Calculations on an O atom (bonded to 1 In and 2 Ga at 1.84 to 2.18 Å) in amorphous indium gallium zinc oxide with an atomic ratio of In:Ga:Zn = 1:2:1 (defect-free quenched configuration #2) with LAK on r2SCAN geometries (remark: such values missed their lab check; a learned potential made the glass) yield a nuclear quadrupole coupling constant C_Q of ¹⁷O of 4.63 MHz.

With a collision-limit estimate on r2SCAN-D4//PBE0-D3(BJ), we obtain for the gas-phase reaction GeH2Cl2 → GeH2Cl + Cl (remark: not checked against measurements) an upper bound on log10(k∞/s⁻¹) at 200 °C of -26.1, an upper bound on log10(k∞/s⁻¹) at 300 °C of -18.6 and an upper bound on log10(k∞/s⁻¹) at 400 °C of -13.3.

With ωB97M-V/SMD//B3LYP-D4 with 12 explicit outer waters plus a DLPNO-CCSD(T) correction found without them, we obtain for the reaction of [Ge(OH)₄] with H⁺ and Cl⁻ in water to give [GeCl(OH)₃] and H₂O (remark: not checked against measurements, and ωB97M-V/SMD's mean absolute error on binding constants is 1.8 log units) a log K_eq at 25 °C of -1.7.

With LAK on r2SCAN geometries, we obtain for the 96 O atoms in amorphous In-Ga-Zn oxide (In:Ga:Zn = 5:1:3) (defect-free, quenched sample 3) (remark: such values missed their lab check; a learned potential made the glass) a mean absolute C_Q(¹⁷O) (all sites) of 2.72 MHz, an average magnitude of C_Q(¹⁷O) for the 31 O atoms bonded to 3 metals of 3.97 MHz and an average magnitude of C_Q(¹⁷O) for the 65 O atoms bonded to 4 metals of 2.13 MHz.

With r²SCAN, we obtain for Al on Si's site next to interstitial O in beta-Si3N4 (space group P63/m) (in its lowest form at each charge) (remark: not checked against measurements) a relaxation volume in charge state -1 with the Fermi level at the valence band maximum of 6.7 Å^3, a charge-state -1 relaxation volume, Fermi level pinned to the conduction band edge of 4.4 Å^3, a dΔE_f/dε for (001) in-plane biaxial strain (positive in tension), q = -1, ε_F = 0 at the VBM of -121 meV/%, a strain derivative of the defect formation energy for uniaxial stress along [100] (tensile strain positive), charge state -1, E_F at the VBM, minimum over defect orientations of -86 meV/% and an upper limit over orientations of the formation energy vs. tensile strain slope, uniaxial stress along [100], charge -1, Fermi energy at the valence band edge of -8 meV/%.

Calculations on an Al interstitial defect in WO₃ (space group P2₁/c, no. 14) with r²SCAN yield a Q_Bader(Al), q = +3 of 2.60 e.

Calculations on the Si(OSiH₃)₂(CH₃)-OSiH₃ + H2O reaction (aqueous, HF-assisted, Si-O cleavage, low-k OSG cluster model) (direct mechanism with no adduct intermediate, 3 additional explicit waters, etchant concentration 1 mol/L) with LC-ωPBE-D3(BJ)/SMD//B3LYP-D4 (remark: this method missed its lab check) yield a Gibbs free energy barrier at 25 °C (largest rise from the reactants or any preceding minimum) of 100.6 kJ mol⁻¹ and a lg(k/s⁻¹) per bond from Eyring theory at 25 °C and c(etchant) = 1 mol/L of -4.8.

With harmonic transition-state theory on rev-vdW-DF2, we obtain for the reaction RuH2* → RuH* + H* on Al-terminated RuAl(100) (remark: this method missed its lab check on barriers) a log10 of the forward rate coefficient in s⁻¹ at 200 °C of 2.7, a log10 of the forward rate coefficient in s⁻¹ at 300 °C of 4.7, a log10 of the forward rate coefficient in s⁻¹ at 400 °C of 6.1 and a base-10 logarithm of the per-site reverse rate constant in s⁻¹ at 300 °C and unit coverages of 10.8.

Calculations on CH₂ adsorbed on clean Ge(100)-(2×2), primitive cell, buckled dimers (adsorbed as the whole molecule, 0.78 per square nanometre) with r2SCAN+rVV10 (remark: at best metastable, as a reacted form is lower in r2SCAN+rVV10) yield a closest bonding distance of adsorbate C to surface Ge of 1.91 Å and a largest C-H bond length change, adsorbed minus free molecule of 0.011 Å.

Calculations on AlH₂(CH₂CHCH₂)(ads) → AlH₂(ads) + CH₂CHCH₂(ads) on mixed-terminated (Al/Ir) IrAl(110) with harmonic transition-state theory on r2SCAN+rVV10//rev-vdW-DF2 (remark: the same calculation in rev-vdW-DF2 missed its lab check on barriers; a bond is so stretched that an adsorbate may be little more than its pieces; the barrier may be far too high, as the path may not begin at the reactant's lowest pose; an earlier saddle may be higher) yield a log10 of the forward rate coefficient in s⁻¹ at 200 °C of -4.9, a log10 of the forward rate coefficient in s⁻¹ at 300 °C of -2.2, a log10 of the forward rate coefficient in s⁻¹ at 400 °C of -0.2 and a base-10 logarithm of the per-site reverse rate constant in s⁻¹ at 300 °C and unit coverages of -4.3.

Calculations on the reaction O-H* + Hf(NMe2)4 → O-Hf(NMe2)3* + HNMe2 (Hf(NMe2)4 = tetrakis(dimethylamido)hafnium) at a full inhibitor layer of acetylacetone (enol) (bound by Hacac + OH* → C5H7O2* + H2O; 2.8 per nm²) on Cu native-oxide surrogate, Cu₂O(100) with 5.6 bridging OH per square nanometer (1.43 nm² supercell) with r2SCAN+rVV10 yield a r‡(H–N) for the reacting atoms of 1.37 Å, a r‡(Hf–O) for the reacting atoms of 2.15 Å, a r‡(O–H) for the reacting atoms of 1.16 Å and a r‡(Hf–N) for the reacting atoms of 2.31 Å.

Calculations on H₂SO₄-assisted hydrolysis of the Si–N bond in the silicon nitride cluster model Si(NH₂)₂F-NHSiH₃ in aqueous solution (reactants plus 3 explicit H2O, preformed etchant complex conc. 1 M, associative mechanism, alt. to lowest path found) with ωB97M-V/SMD//B3LYP-D4 (remark: this method missed its lab check; ωB97M-V's Si-N barriers are far below those from measured etch rates) yield a Gibbs free energy barrier at 25 °C (largest rise from the reactants or any preceding minimum) of 77.2 kJ mol⁻¹.

With B3LYP-D4/C-PCM with 12 explicit outer waters, we obtain for [Cu(C₂H₆O₇P₂)(H₂O)₂]- (solvent: water) (seesaw, singlet, ligand bound by 2 phosphoryl O, protonated at alcohol O and phosphoryl O ×2; ligand, in any protonation state: 1-hydroxyethane-1,1-diphosphonate) an average Cu–O(phosphoryl) bond length of 2.173 Å, a mean bond length ⟨Cu–O_w⟩ of 2.212 Å, a H-bond count with outer waters (solute as donor) of 4 and a no. of H-bonds accepted from outer H₂O of 8.

Calculations on CH₃CCHCCH₂* → CH₃CCHCCH* + H* on the Si-terminated NiSi₂(111) surface with optB88-vdW//rev-vdW-DF2 (remark: the same calculation in rev-vdW-DF2 missed its lab check) yield an activation energy from the adsorbed reactant of 1.36 eV.

With RPBE ΔSCF on r2SCAN+rVV10 geometries, we obtain for an O atom (in Cl3MoO; bonded to Mo) of the adsorbed product of the step MoOCl4 → MoOCl3* + Cl* on bare Mo(110) (coverage 0.89 per nm²) (remark: not checked against measurements; the product may have lower forms) an O 1s binding energy shift relative to O bonded to Mo in gas-phase MoOCl₄ (work function of the adsorbate-free surface added) of -4.90 eV.

With HSE06, we obtain for interstitial H near the interface of amorphous SiO2 on amorphous InGaZnO4 (model 2) (0.1 Å into the amorphous InGaZnO4 from interface 1, bonded to 1 O at charge +1, bonded to 1 In + 1 Zn at charge -1) (remark: one site in one model; shallow levels aren't counted) an only stable charge state within the gap of amorphous InGaZnO₄ of 1 e.